Q: What does PBEsol on r2SCAN geometries give for Zn diffusion by exchange with a vacancy in TaN (tantalum(III) nitride) (P-62m, No. 189) (on Ta's site, paired with a vacancy of Ta) (remark: not checked against measurements; may not be converged with the cell's size)?
A: The vacancy–solute binding energy, positive for attraction is -0.11 eV.

Task: estimate the r2SCAN+rVV10//rev-vdW-DF2 result for Ni(cyclo[C(CHCH3)CHCHCHCH])(EtCp) adsorbed on Ni/Si-terminated NiSi(111) precovered with 1.3 (EtCp) per nm² (1.54 nm² cell) (remark: the same calculation in rev-vdW-DF2 missed its lab check on clean surfaces).
Answer: formation energy w.r.t. Ni(s) + CH4(g) + H2(g) 14.30 eV

Q: What does G0W0@ωB97X-D3(BJ)//ωB97X-D3(BJ) give for gaseous SeMe(OtBu) (name: (tert-butoxo)(methyl)selenium) (remark: not checked against measurements)?
A: The IE of occupied level 13, numbered from the top with degenerate levels merged is 20.5 eV, the IE of occupied level 14, numbered from the top with degenerate levels merged is 22.5 eV, the IE of occupied level 15, numbered from the top with degenerate levels merged is 23.7 eV, the IE of occupied level 16, numbered from the top with degenerate levels merged is 25.2 eV and the IE of occupied level 17, numbered from the top with degenerate levels merged is 30.7 eV.

Task: estimate the TASK on r2SCAN geometries result for O-substituted 4H-SiC (P63mc, 2.78% of Si atoms replaced, dopant density 1.3×10²¹ cm⁻³) (periodic array of neutral dopants, site beside 4 C (hexagonal), at the undoped r2SCAN lattice, site symmetry m, no spin-orbit coupling) (remark: not checked against measurements; another form is close in energy, and other methods may prefer it).
Answer: host-core-aligned shift of the valence band maximum (VBM) with doping 0.075 eV, remaining spectral weight at the top of the valence band 80 %, O contribution to the valence band maximum 7.3 %, valence-band-edge spin splitting ΔEv (minority − majority) 0.063 eV, host-core-aligned shift of the conduction band minimum (CBM) with doping 0.176 eV and CBM spectral weight 87 %

Q: What does HSE06 hybrid DFT give for S replacing C adjacent to a C monovacancy in 4H-carborundum (in its lowest form at each charge) (remark: not checked against measurements)?
A: The ε(+2/+1) − E_VBM at ΔV/V = -1.5% (hydrostatic) is 1.579 eV, the ε(+2/+1) − E_VBM at ΔV/V = +1.5% (hydrostatic) is 1.595 eV, the CTL (+2/+1) referenced to the valence band edge, -2% in-plane biaxial strain on (001) is 1.439 eV, the (+2/+1) charge transition level above the VBM at -1% strain under uniaxial stress along [100], most favorable defect orientation is 1.490 eV and the (+2/+1) charge transition level above the VBM at +1% strain under uniaxial stress along [100], most favorable defect orientation is 1.501 eV.

Task: estimate the HSE06 on r2SCAN geometries result for an O atom (bonded to 3 In and 1 Zn at 2.02 to 2.31 Å) in amorphous multicomponent oxide with In, Ga and Zn cations in a mole ratio of 2:1:1 (defect-free, quenched sample 8) (remark: such values missed their lab check; a learned potential made the glass).
Answer: ¹⁷O quadrupolar coupling constant C_Q 2.48 MHz

Task: estimate the HSE06 hybrid DFT result for Cd replacing Al in zincblende aluminium antimonide.
Answer: Cd–Sb nearest-neighbour bond length for charge 0 2.73 Å, Δr(Cd) from the lattice site, q = 0 0.09 Å, Cd–Sb nearest-neighbour bond length for charge -1 2.75 Å and Δr(Cd) from the lattice site, q = -1 0.02 Å

Q: What does r2SCAN+rVV10 give for CF2 adsorbed on bare NiO(100) (coverage 0.73 per nm², intact) (remark: no Hubbard U)?
A: The shortest C_ads–Ni_surf bond distance is 1.94 Å, the shortest C_ads–O_surf bond distance is 1.41 Å and the largest change in C-F bond length on adsorption is 0.104 Å.

Task: estimate the r2SCAN ΔSCF on r2SCAN+rVV10 geometries result for a surface O atom (bonded to 2 Ga, and to Hf of the adsorbate; 0.1 Å below the adsorbate-free surface's top heavy atom; one of 2 alike) beside reacted HfCl4 (split into Cl3Hf (on Ga and O) and Cl (on Ga)) on clean β-Ga2O3(010) surface (coverage 0.73 per nm²) (remark: its lab check passed, but had no case like this; the surface is metastable, as it has a lower form; other products may be lower).
Answer: O 1s BE (vs. E_vac of the adsorbate-free surface, one-point calibration to experiment) 536.04 eV, O 1s binding energy shift relative to the substrate peak -0.30 eV, O 1s XPS shift due to initial-state effects, measured from the substrate's own peak -0.19 eV and relaxation contribution to the O 1s chemical shift with respect to the substrate peak -0.11 eV

Q: What does ωB97M-V//ωB97X-D3(BJ) give for gaseous Mg(SiMe3)2 (name: bis(trimethylsilyl)magnesium)?
A: The cation relaxation energy (E_relaxed − E_neutral geometry) is -0.55 eV.

Q: What does HSE06 on r2SCAN geometries give for an O atom (bonded to 2 Ga and 1 Zn; 2.83 Å from the defect) at an O vacancy holding one H (charge +1; as H on metal; the missing O was bonded to 2 Ga and 1 Zn; nearest metals Ga at 1.8 Å, Zn at 2.0 Å, Ga at 2.8 Å, Ga at 3.5 Å and Ga at 3.6 Å) in amorphous Ga-Zn oxide (Ga:Zn = 1:1) (remark: such values missed their lab check; a learned potential made the glass)?
A: The ¹⁷O quadrupolar coupling constant C_Q is 5.27 MHz.

Task: estimate the LAK with a full core hole on r2SCAN geometries result for the mean spectrum of 8 random O atoms in amorphous Ga-Zn oxide (Ga:Zn = 2:1) (defect-free, quenched sample 1, 1 eV broadening, energy scale calibrated to ZnO's measured peak) (remark: not checked against measurements; a learned potential made the glass).
Answer: O K-edge XANES peak cross-section (only peak) 1.09 Mb

Q: What does HSE06 hybrid DFT give for Ca- and Ta-codoped o-HfO2 (Pca2₁), Ca at 3.12% and Ta at 6.25% of the cation sublattice (stress-free, one quasi-random Hf29Ta2CaO64 cell, single domain, axis 1 the long one and 3 along the polarization as counted from fluorite) (remark: not checked against measurements)?
A: The elastic tensor component C44 is 97 GPa, the elastic tensor component C55 is 89 GPa and the elastic tensor component C66 is 132 GPa.

Q: What does ωB97M-V/SMD//B3LYP-D4 with no outer waters give for [Ge(H3SiO4)(H2O)3]⁺(aq) (seesaw, singlet, ligand bound by 1 O, protonated at O ×3; ligand, in any protonation state: silicate)?
A: The Wiberg bond order between germanium and the coordinating oxygen of the ligand is 0.76, the lowest Ge–O(H2O) WBI is 0.15 and the maximum germanium–water bond order (Wiberg) is 0.44.

Task: estimate the non-spin-polarized r2SCAN+rVV10//rev-vdW-DF2 result for the surface reaction Al(CH3)_ad → Al_ad + CH3_ad on Pt(111) (remark: the same calculation in rev-vdW-DF2 missed its lab check; these minima needn't be the lowest).
Answer: Ea,fwd (from the adjacent pre-TS minimum) 0.074 eV and activation energy for the back reaction from the local minimum just after the saddle point 0.410 eV

Task: estimate the transition-state theory on RPBE with PBEsol's prefactor result for C_1 on W(211) (remark: the same calculation in r2SCAN+rVV10 missed its lab check on barriers).
Answer: k_hop,2 per path, second-easiest direction (T = 25 °C) 0.0013 s⁻¹, k_hop,2 per path, second-easiest direction (T = 100 °C) 2.0 s⁻¹, k_hop,2 per path, second-easiest direction (T = 250 °C) 8200 s⁻¹ and k_hop,2 per path, second-easiest direction (T = 400 °C) 820000 s⁻¹

Q: What does r2SCAN meta-GGA give for Bi replacing Al in Al3Sc (scandium trialuminide) (Pm-3m, No. 221) (remark: not checked against measurements)?
A: The defect formation energy of dissolved Bi, chemical potentials fixed by bulk Bi and bulk Al is 1.78 eV.

Q: What does transition-state theory with Eckart tunneling on r2SCAN-D4//ωB97X-D3(BJ) give for the gas-phase reaction Mo(CH2CHCH2)Cp(CO)2 + SiH2Cl2 → MoHCp(CO)2 + SiHCl2CH2CHCH2 (remark: not checked against measurements; part of the path wasn't followed, so the barrier may be higher)?
A: The log10 k at 100 °C (high-pressure limit, k in cm³ molecule⁻¹ s⁻¹) is -36.0, the log10 k at 200 °C (high-pressure limit, k in cm³ molecule⁻¹ s⁻¹) is -31.7, the log10 k at 300 °C (high-pressure limit, k in cm³ molecule⁻¹ s⁻¹) is -28.9 and the log10 k at 400 °C (high-pressure limit, k in cm³ molecule⁻¹ s⁻¹) is -26.8.

Q: What does HSE06 ΔSCF on r2SCAN+rVV10 geometries give for a surface N atom (bonded to 4 Al; 0.1 Å below the adsorbate-free surface's top heavy atom) beside intact adsorbed W(CO)6 on clean AlN(10-10) surface (coverage 1.08 per nm²) (remark: its lab check passed, but had no case like this; at best metastable, as a reacted form is lower; a bond of the surface opens)?
A: The N 1s BE (vs. E_vac of the adsorbate-free surface, one-point calibration to experiment) is 401.08 eV and the N 1s binding energy shift relative to the substrate peak is -0.04 eV.

Q: What does LAK on r2SCAN geometries give for an H atom (of a hydroxyl; nearest O at 1.002 and 1.68 Å; its O has Zn at 2.01 Å (which has 4 O), Zn at 2.05 Å (4 O), Zn at 2.16 Å (4 O)) at interstitial H (charge +1; as a hydroxyl; nearest metals Zn at 2.3 Å, Zn at 2.3 Å, Zn at 2.4 Å, Zn at 2.6 Å and Zn at 2.9 Å) in gallium zinc oxide (amorphous, 1 Ga per 5 Zn) (remark: such values missed their lab check, which had only other elements; a learned potential made the glass)?
A: The C_Q(²H) is 0.185 MHz and the EFG asymmetry parameter η is 0.01.

Task: estimate the r2SCAN meta-GGA result for F trapped at a vacancy of Ir in IrSi (Pnma) (F next to 1 Si and 1 Ir) (remark: rough, from a coarse k-mesh).
Answer: relaxation volume 2.8 Å³

Q: What does rev-vdW-DF2 give for adsorbed RuCl4 on Ru(0001) with preadsorbed Cl at 5.9 atoms/nm² (1.02 nm² cell) (remark: an adsorbed state may be short-lived)?
A: The adsorbate net charge from Bader charge analysis is -0.73 e, the adsorption-induced work function change is 0.65 eV and the maximum harmonic vibrational wavenumber of the adsorbate is 368 1/cm.

Task: estimate the optB86b-vdW on r2SCAN geometries result for the Li interstitial in V2N (divanadium nitride) (P-31m, No. 162) (remark: not checked against measurements).
Answer: solution energy of Li relative to bulk Li 3.63 eV

Task: estimate the optB88-vdW on rev-vdW-DF2 geometries result for an ordered monolayer of the phosphonic acid C12H27O3P (R-PO(OH)2 → RPO3H* + H*, R = dodecyl, H* on a surface anion) on bare rutile SnO2(110) (4.66 molecules per nm², 2 per cell) (remark: this kind of calculation missed its lab check; sensitive to the slab's thickness; such changes were mostly too negative; not every molecule is bonded to the surface).
Answer: change in work function after coating, taken as the vacuum-level step with band bending neglected -2.09 eV

Task: estimate the DFT (PBEsol) result for the band of the W-O stretch of O bonded to Ga and W (mixed with the Ga-O stretch of O bonded to Ga and W; one mode per cell) at the reacting site after the step O-WF5* + H2O → O-WF4(OH)* + HF (earlier: WF6 binds at O-H and loses F as HF) on amorphous InGaZnO4 with 6.9 OH/nm² (1.2 nm² cell) (remark: not checked against measurements; one small patch, and a learned potential made the glass; the product may have lower forms).
Answer: infrared intensity per cell for polarization perpendicular to the surface 20 km/mol

Task: estimate the optB88-vdW//rev-vdW-DF2 result for the surface reaction SiH2I2_ad → SiH2I_ad + I_ad on Si-terminated CoSi2(111) in the presence of 5.4 coadsorbed Co per nm² (1.12 nm² cell) (remark: the same calculation in rev-vdW-DF2 missed its lab check on clean surfaces' barriers; an adsorbed state may be short-lived; it may split as it lands; the saddle has no imaginary mode on a rigid slab; the barrier may be too low, as DFT didn't follow the whole path; an earlier saddle may be higher).
Answer: transition-state energy relative to the adsorbed reactant 0.06 eV

Q: What does r2SCAN+rVV10 give for a C atom (bonded to O, and to Ti of the surface) of intact adsorbed CO on TiO2(101) (anatase, clean surface) (coverage 0.86 per nm²)?
A: The d(C–O) is 1.12 Å, the distance from adsorbate C to the bonded surface Ti atom is 2.48 Å and the vertical distance above the highest heavy atom of the adsorbate-free surface is 1.4 Å.

Q: What does r2SCAN meta-GGA give for an In atom (bonded to 5 O; to 6 O without the defect; 3.42 Å from the defect) at an O vacancy (charge 0; the missing O was bonded to 1 In and 2 Ga; nearest metals In at 1.4 Å, Ga at 1.5 Å, Ga at 2.5 Å, In at 3.4 Å and Ga at 3.6 Å) in amorphous In-Ga oxide (In:Ga = 1:5) (remark: such values missed their lab check, which had only other elements; a learned potential made the glass)?
A: The ¹¹⁵In quadrupole coupling C_Q (eQV_zz/h) is 182 MHz and the EFG asymmetry parameter η is 0.72.

Q: What does DD-RSH-CAM give for the Cr interstitial in Si2CN4 (silicon carbodiimide nitride) (Aea2, No. 41)?
A: The Cr–N nearest-neighbour bond length for charge +3 is 2.02 Å, the Cr–N nearest-neighbour bond length for charge +2 is 2.13 Å, the Cr–N nearest-neighbour bond length for charge +1 is 2.30 Å, the Cr–C nearest-neighbour bond length for charge 0 is 2.00 Å, the Cr–C nearest-neighbour bond length for charge -2 is 2.02 Å and the Cr–C nearest-neighbour bond length for charge -4 is 1.99 Å.

Task: estimate the r2SCAN+rVV10 result for a neutral As atom on N's site in bare AlN(10-10) surface (1.23 nm² cell) (remark: this method missed its lab check).
Answer: E_seg (layer 6 → top layer), negative if favorable -4.02 eV, ΔE_seg from layer 6 to layer 2, negative when the atom prefers layer 2 -1.44 eV and segregation energy from the sixth to the fourth atomic layer, negative if favourable -0.11 eV

Q: What does ωB97M-V//r2SCAN+rVV10 give for GaMe3 adsorbed on GaAs(110), with one OH on each top Ga and one H on each top As (coverage 0.74 per nm², reacted: split into GaC2H7O (with OH from the surface, unbound) and CH3 (on Ga), 1 Ga-C bond opened) (remark: not checked against measurements; the surface is metastable, as it has a lower form; other products may be lower)?
A: The reactive adsorption energy from the gas (negative if exothermic) is -1.50 eV.

Q: What does ωB97M-V/SMD//B3LYP-D4 give for the first transition state in the aqueous cleavage of the Si-O bond of Si(OSiH3)2(OH)-OH (a cluster model of SiO2) by HF with HCl (3 further explicit waters, etchant at 1 mol/L, its parts already together, associative path; at this point: Si-F forms and 3 H transfers)?
A: The WBI of the Si–O bond to the leaving group is 0.50, the intrinsic atomic orbital partial charge on the central silicon atom is 1.93 e, the intrinsic atomic orbital (IAO) charge of the departing oxygen is -0.72 e and the Wiberg bond index (WBI) for the incipient Si–F bond is 0.17.